{"formula": "low-density amorphous InGaZnO4 (5.24 g/cm³)", "case": "O atom (neighbours Ga at 1.85 Å (which has 4 O), Zn at 1.93 Å (4 O), In at 2.17 Å (6 O); 3.27 Å from the defect) at an O vacancy (charge 0; the missing O was bonded to 1 Ga and 2 Zn; nearest metals Ga at 1.6 Å, Zn at 1.7 Å, Zn at 2.1 Å, Zn at 2.9 Å and Ga at 3.0 Å)", "xc": "LAK with a full core hole on r2SCAN geometries", "remark": "such values missed their lab check; a learned potential made the glass; includes a lasting rearrangement of the glass", "O K-edge XANES onset shift (same atom, with defect minus without) [eV]": 0.42, "defect-induced shift of the same atom's O K-edge absorption centroid [eV]": 0.13}